According to LDA on r²SCAN+rVV10 geometries, an MFM capacitor at V = 0 (film: Pca21 Hf0.5Zr0.5O2 (111), both electrodes: Ru (0001)) (6 cation planes thick, ordered alloy, hcp Ru strained to fit the film, abrupt single-domain model, polarization counted from cubic fluorite, polarized from bottom to top, with one O vacancy just above cation plane 4 from the bottom (by its place in the cubic fluorite), on a site that is fourfold in the bulk, one per 45 Å², neutral cell) (remark: not checked against measurements) has a defect formation energy of the vacancy (chemical potential from O2 at 0 K, no correction applied) of 6.47 eV.
According to RPBE on r²SCAN+rVV10 geometries, (001)-oriented polar orthorhombic Hf0.5Zr0.5O2 (space group Pca2_1) between short-circuited oxygen-terminated IrO2(100) electrodes (8 cation planes thick, ordered alloy, rutile IrO2 strained to fit the film, abrupt single-domain model, polarization counted from cubic fluorite, polarized from bottom to top, with one O vacancy in the outermost layer at the top interface, one per 79 Å², neutral cell) (remark: not checked against measurements; the film became distorted at an interface) has a defect formation energy of the vacancy (chemical potential from O2 at 0 K, no correction applied) of 2.44 eV.
According to LDA on r²SCAN+rVV10 geometries, the short-circuited Rh/o-Hf0.5Zr0.5O2/Rh heterostructure (polar Pca2_1 phase, all layers (111)-oriented) (6 cation planes thick, ordered alloy, fcc Rh strained to fit the film, abrupt single-domain model, polarization counted from cubic fluorite, polarized from bottom to top, with one O vacancy just under cation plane 2 from the bottom (by its place in the cubic fluorite), on a site that is threefold in the bulk, one per 45 Å², neutral cell) (remark: not checked against measurements; the defect is spread over several sites) has a defect formation energy of the vacancy (chemical potential from O2 at 0 K, no correction applied) of 4.62 eV.
At the r²SCAN+rVV10 level, a shorted capacitor of polar (Pca21) Hf0.5Zr0.5O2 (001) between Ti-ended TiN(111) electrodes (8 cation planes thick, ordered alloy, rock-salt TiN strained to fit the film, abrupt single-domain model, polarization counted from cubic fluorite, polarized from bottom to top, with one O vacancy between cation planes 6 and 7 from the bottom, on a site that is fourfold in the bulk, one per 79 Å², neutral cell) (remark: not checked against measurements; the film became distorted at an interface) shows a defect formation energy of the vacancy (chemical potential from O2 at 0 K, no correction applied) of 6.17 eV, a net electrons gained by the bottom electrode's host atoms from the defect (QTAIM) of -0.01 and a number of electrons donated by the defect to the top electrode's own atoms (Bader analysis) of -0.03.
According to LDA on r²SCAN+rVV10 geometries, the short-circuited Pt/o-Hf0.5Zr0.5O2/Pt heterostructure (polar Pca2_1 phase, all layers (111)-oriented) (6 cation planes thick, ordered alloy, fcc Pt strained to fit the film, abrupt single-domain model, polarization counted from cubic fluorite, polarized from bottom to top, with one O vacancy in the outermost layer at the bottom interface, one per 45 Å², neutral cell) (remark: not checked against measurements; an electrode reconstructed) has a defect formation energy of the vacancy (chemical potential from O2 at 0 K, no correction applied) of 2.69 eV.
According to RPBE on r²SCAN+rVV10 geometries, an MFM capacitor at V = 0 (film: Pca21 Hf0.5Zr0.5O2 (001), both electrodes: Mo (110)) (8 cation planes thick, ordered alloy, bcc Mo strained to fit the film, abrupt single-domain model, polarization counted from cubic fluorite, polarized from bottom to top, with one O vacancy between cation planes 6 and 7 from the bottom, on a site that is threefold in the bulk, one per 79 Å², neutral cell) (remark: not checked against measurements) has a defect formation energy of the vacancy (chemical potential from O2 at 0 K, no correction applied) of 5.88 eV.
According to r²SCAN+rVV10, a Pca2_1 Hf0.5Zr0.5O2(001) ferroelectric capacitor with Si-terminated MoSi2(001) electrodes under short-circuit boundary conditions (8 cation planes thick, ordered alloy, tetragonal MoSi2 strained to fit the film, abrupt single-domain model, polarization counted from cubic fluorite, polarized from bottom to top, with one O vacancy in the outermost layer at the top interface, one per 53 Å², neutral cell) (remark: not checked against measurements) has a defect formation energy of the vacancy (chemical potential from O2 at 0 K, no correction applied) of 4.73 eV, a net electrons gained by the bottom electrode's host atoms from the defect (QTAIM) of 0.10 and a number of electrons donated by the defect to the top electrode's own atoms (Bader analysis) of 0.46.